compound & space group & case & theory & remark & result & measured \\
\hline
CdSc2In & C2/m & - & AM05 & - & density of states N(E) averaged over approximately E$_F$ ± 0.4 eV 0.802 states/eV per atom & - \\
PdPtSn$_2$ & Pmn2$_1$ & - & r2SCAN & - & density of states N(E) averaged over approximately E$_F$ ± 0.4 eV 0.264 states/eV per atom; frequency of the highest optical mode at Γ in the computed cell 190.7 cm⁻¹; energy of mixing ΔE$_{mix}$ (reference states: PdSn and PtSn, both in space group Pnma) -14.60 meV atom⁻¹ & - \\
ZrTi5C6 & P-3m1 & - & HSEsol & - & density of states N(E) averaged over approximately E$_F$ ± 0.4 eV 0.106 states/eV per atom & - \\
hcp Ru & P63/mmc & - & PBEsol & - & density of states N(E) averaged over approximately E$_F$ ± 0.4 eV 0.805 states/eV per atom; G$_H$ 213.4 GPa; isotropic Young's modulus in the Voigt–Reuss–Hill (VRH) scheme 532.4 GPa; C11 627.6 GPa; C12 206.6 GPa; C13 198.6 GPa & shear modulus 170 GPa (hexagonal, 293 K), Young's modulus 432 GPa (hcp), C11 562.6 GPa (hcp, single crystal, 298 K, adiabatic), C12 188 GPa (hcp, 300 K), C13 168.2 GPa (hcp, single crystal, 298 K) \\
Mg$_2$Y$_6$Ga$_3$Si & I4mm & - & r²SCAN+SOC & - & density of states N(E) averaged over approximately E$_F$ ± 0.4 eV 0.604 states/eV per atom & - \\
LaIrGa$_3$ & Fmm2 & - & r2SCAN & - & density of states N(E) averaged over approximately E$_F$ ± 0.4 eV 0.530 states/eV per atom & - \\
HfZr$_2$BC & C2/c & - & LDA & - & density of states N(E) averaged over approximately E$_F$ ± 0.4 eV 0.566 states/eV per atom & - \\
GaB3AsBi3 & Cm & - & PBEsol & - & density of states N(E) averaged over approximately E$_F$ ± 0.4 eV 0.056 states/eV per atom; G$_H$ 54.16 GPa; isotropic Young's modulus in the Voigt–Reuss–Hill (VRH) scheme 131.6 GPa; frequency of the highest optical mode at Γ in the computed cell 582.6 cm⁻¹; energy of mixing ΔE$_{mix}$ (reference states: Ga$_4$AsBi$_3$ and B$_4$AsBi$_3$, both in space group I$\bar{4}$2m) 83.03 meV atom⁻¹; ν (Hill average) 0.215 & - \\
MgGa2Se4 & Cmcm & - & r2SCAN & - & density of states N(E) averaged over approximately E$_F$ ± 0.4 eV 0.267 states/eV per atom & - \\
MgHg3Se4 & Pm-3m & - & HSE06 & - & density of states N(E) averaged over approximately E$_F$ ± 0.4 eV 0.289 states/eV per atom; G$_H$ 21.73 GPa; isotropic Young's modulus in the Voigt–Reuss–Hill (VRH) scheme 58.91 GPa; frequency of the highest optical mode at Γ in the computed cell 158.7 cm⁻¹; ν (Hill average) 0.356; longitudinal sound velocity v$_l$ (polycrystalline) 3.372 km s⁻¹ & - \\
ordered Sn$_{0.25}$Ge$_{0.75}$ & Cm & - & vdW-DF3-opt2 & - & density of states N(E) averaged over approximately E$_F$ ± 0.4 eV 0.066 states/eV per atom & - \\
MnCoPtAu & Pmmm & - & PBEsol & not the ground state & density of states N(E) averaged over approximately E$_F$ ± 0.4 eV 1.075 states/eV per atom; G$_H$ 86.97 GPa; isotropic Young's modulus in the Voigt–Reuss–Hill (VRH) scheme 226.7 GPa; frequency of the highest optical mode at Γ in the computed cell 254.2 cm⁻¹; largest local spin magnetic moment μ$_{spin}$ 3.665 μ_B; ν (Hill average) 0.303 & - \\
niobium disulfide & P6$_3$/mmc & - & r²SCAN+D3(BJ)+SOC & - & density of states N(E) averaged over approximately E$_F$ ± 0.4 eV 0.581 states/eV per atom & - \\
Zr$_2$AgIn & Cmmm & - & HSE03 & - & density of states N(E) averaged over approximately E$_F$ ± 0.4 eV 0.696 states/eV per atom & - \\
CrIr3 & Pm-3m & - & r2SCAN & - & density of states N(E) averaged over approximately E$_F$ ± 0.4 eV 0.687 states/eV per atom; spin polarization near E$_F$ 36.35 %; largest local spin magnetic moment μ$_{spin}$ 2.381 μ_B & - \\
ZrV$_5$C$_6$ & P4/mmm & at the lattice parameters of ZrTi$_5$C$_6$ & HSE12 & - & density of states N(E) averaged over approximately E$_F$ ± 0.4 eV 0.434 states/eV per atom & - \\